DFT results

Crystal, Symmetry, Method, Result
Zr4Rh, "I4/m, #87", DFT-r2SCAN, ⟨q_Bader⟩(Zr) 0.50 e; ⟨q_Bader⟩(Rh) -1.98 e
CoCuGe, "P4/nmm, #129", DFT-r2SCAN, ⟨q_Bader⟩(Co) -0.11 e; ⟨q_Bader⟩(Cu) 0.16 e; ⟨q_Bader⟩(Ge) -0.05 e
SrPt6B4, P-3m1, DFT-r2SCAN, ⟨q_Bader⟩(Sr) 1.55 e; ⟨q_Bader⟩(Pt) -0.43 e; ⟨q_Bader⟩(B) 0.26 e
K3CdNi2F9, "P-3m1, #164", r²SCAN+U, ⟨q_Bader⟩(K) 0.90 e; ⟨q_Bader⟩(Cd) 1.50 e; ⟨q_Bader⟩(Ni) 1.49 e; ⟨q_Bader⟩(F) -0.80 e
Cs2CdFe(CN)6, Fm-3m, DFT-r2SCAN, ⟨q_Bader⟩(Cs) 0.93 e; ⟨q_Bader⟩(Cd) 1.42 e; ⟨q_Bader⟩(Fe) 1.04 e; ⟨q_Bader⟩(C) 0.82 e; ⟨q_Bader⟩(N) -1.54 e
CaPdSn, "Pnma, #62", DFT-r2SCAN, ⟨q_Bader⟩(Ca) 1.39 e; ⟨q_Bader⟩(Pd) -1.16 e; ⟨q_Bader⟩(Sn) -0.23 e
BaSrReN3, P63/mmc, DFT-r2SCAN, ⟨q_Bader⟩(Ba) 1.47 e; ⟨q_Bader⟩(Sr) 1.58 e; ⟨q_Bader⟩(Re) 1.39 e; ⟨q_Bader⟩(N) -1.48 e
TiGe, "Pnma, #62", DFT-r2SCAN, ⟨q_Bader⟩(Ti) 1.26 e; ⟨q_Bader⟩(Ge) -1.26 e